DFT-r2SCAN run on BLi2O4Sb (Cc) (remark: without LO-TO splitting) finished: highest phonon wavenumber at q = 0 (without LO–TO splitting) = 1421 cm^-1
DFT-r2SCAN run on RbS2Y (R-3m) (remark: without LO-TO splitting) finished: highest phonon wavenumber at q = 0 (without LO–TO splitting) = 273 cm^-1
r2SCAN+rVV10 run on ClO7TaW (P-1) (remark: without LO-TO splitting) finished: highest phonon wavenumber at q = 0 (without LO–TO splitting) = 1007 cm^-1
DFT-r2SCAN run on K2Zr(PO4)2 (P-3) (remark: without LO-TO splitting) finished: highest phonon wavenumber at q = 0 (without LO–TO splitting) = 1186 cm^-1
r2SCAN+rVV10 run on RbIBr2 (rubidium dibromoiodate) (P21/m) (remark: without LO-TO splitting) finished: highest phonon wavenumber at q = 0 (without LO–TO splitting) = 202 cm^-1
DFT-r2SCAN run on NaNdO6Ti2 (Pmc21) (remark: without LO-TO splitting) finished: highest phonon wavenumber at q = 0 (without LO–TO splitting) = 829 cm^-1
DFT-r2SCAN run on Na3VS4 (I-43m) (remark: without LO-TO splitting) finished: highest phonon wavenumber at q = 0 (without LO–TO splitting) = 455 cm^-1
DFT-HSE06 run on cubic perovskite AgF3Mg (Pm-3m) (remark: without LO-TO splitting) finished: highest phonon wavenumber at q = 0 (without LO–TO splitting) = 500 cm^-1